The reaction BH3(g) → BH2* + H* (dissociative adsorption) at two top atoms that surface each other across a trough (bare Si and bare Si) on Si(110) with H termination away from the reaction site (1.25 nm² cell) was studied in r2SCAN+rVV10 (remark: this method missed its lab check on barriers; no saddle was found), where its activation barrier (from the start of the path) equals 0.00 eV.
The etch step (*O)2SiF2 + HCl(g) → (*O)SiClF2 + *OH (HCl breaking the Si-O back bond; once the site has reacted with 1 HF) on fluorine-covered α-cristobalite SiO2(101) at 4.9 F atoms/nm² (1.63 nm² cell) was studied in rev-vdW-DF2//r2SCAN+rVV10 (remark: r2SCAN+rVV10 missed its lab check on barriers), where its activation barrier (from the adsorbed state) equals 1.33 eV, its transition-state energy (relative to the separated reactants) equals 1.14 eV, its reverse barrier equals 0.80 eV and its overall barrier (largest rise from any state to a later one) equals 1.33 eV.